Computed values

* TlAsO4 (Cmcm): DFT-HSE06 calculated smallest valence-to-conduction band separation at the same k-point 2.43 eV, bandgap calculated with spin–orbit coupling (SOC) 2.08 eV, calculated E_g^dir (with SOC) 2.45 eV